Simulation summary

formula & space group & system & functional & result \\
\hline
tetragonal Ti4Co5Ni & P4/mmm, no. 123 & (110) biaxial strain, ε = +1% & r2SCAN & computed bandgap energy 0.00 eV \\
La2ScLuO6 & Pm & - & HSE06 & computed direct band gap 5.281 eV \\